Simulation summary

Crystal; Symmetry; Case; Functional; Remark; Result
Ir2Te; P63/mmc; at the lattice parameters of Pt2Te; r²SCAN; -; "mean distance to the nearest neighbour 2.690 Å; mean distance from the Ir site to its 7 nearest neighbours 2.734 Å"
PtZrTiSe6; Cm; -; PBEsol+DMFT; -; calculated band gap 0.44 eV
ordered Hf0.75Ti0.25Fe2; R3m; -; r²SCAN; doubtful; net magnetic moment 1.20 μB per atom
Al2WTi2; C2/m; at a pressure of 10 GPa; r²SCAN; -; density of states within about 0.2 eV of the Fermi level 0.627 states/eV per atom
HfLa2O2; I4/mmm; -; PBEsol; -; formation energy -1.74 eV per atom
LiNbO3-type ZnSnO3; R3c; +1.2% uniaxial strain along [1-100]; rigid-ion Morse (force field); -; "energy relative to the unstrained cell 1.205 meV/atom; uniaxial stress, positive in tension 2.941 GPa"
VMnCsF6; P312; -; MACE-MPA-0 (machine-learned potential); -; "shear modulus (Hill average) 7.09 GPa; Young's modulus (Hill average) 18.66 GPa; elastic constant C11 63.48 GPa; elastic constant C12 37.04 GPa; elastic constant C13 3.05 GPa; elastic constant C33 9.70 GPa"
Al3AgPr; I4mm; under biaxial strain of +1.5% in the (100) plane; PBEsol+SOC; -; "density of states within about 0.2 eV of the Fermi level 1.780 states/eV per atom; largest spin moment on one atom 1.957 μB; largest orbital moment on one atom, in size 1.572 μB"
Ni3Ir; C2/m; -; r²SCAN; -; "lattice constant a 8.439 Å; lattice constant b 2.582 Å; lattice constant c 4.366 Å; density 13.08 g/cm³; mean distance to the nearest neighbour 2.519 Å; β of the conventional cell 100.6 °"
B6NP5; Pmm2; -; RPA@r2SCAN; -; formation energy -0.43 eV per atom
Al5Co; P-3m1; at the lattice parameters of PtAl5; PBEsol+DMFT; -; "largest lasting moment of a d shell in the paramagnet 0.421 μB; largest instantaneous moment of a d shell 1.442 μB; mass enhancement of the quasiparticles 1.556"
PbSrBa2Te4; P2/m; -; r²SCAN; -; bulk modulus 34 GPa
SrPdFeAs2; F222; +1.6% uniaxial strain along [001]; LDA; -; net magnetic moment 0.00 μB per atom
FeCo2Ni9; P4/mmm; -; PBEsol; -; "shear modulus (Hill average) 112.9 GPa; Young's modulus (Hill average) 291.8 GPa; elastic constant C11 325.6 GPa; elastic constant C12 188.4 GPa; elastic constant C13 188.0 GPa; elastic constant C33 324.6 GPa"
PtNbTa; P4/nmm; -; PBEsol; -; calculated band gap 0.00 eV
alpha-oxygen (O); -; at a pressure of 3 GPa; HSE06+D3; -; volume 14.2 Å³ per atom